Formula  System  Method  Remark  Average length of the stretching bonds [Å]  Cartesian IFC between the bonded atoms in the bond direction [eV/Å²]
alpha-cristobalite SiO2 (101) surface carrying 4.9 × 10¹⁴ single silanols/cm²  band of the Zr-O stretch of O bonded to Hf and Zr (mixed with the Hf-O stretch of O bonded to Hf and Zr; one mode per cell) at the reacting site after the step Hf-O-H* + ZrCl4 → Hf-O-ZrCl3* + HCl (earlier: HfCl4 binds at O-H and loses Cl as HCl, then H2O replaces the grafted group's Cl with OH, releasing HCl (three times)), 1.6 nm² per periodic cell  r2SCAN+rVV10  the product may have lower forms  1.948  16.5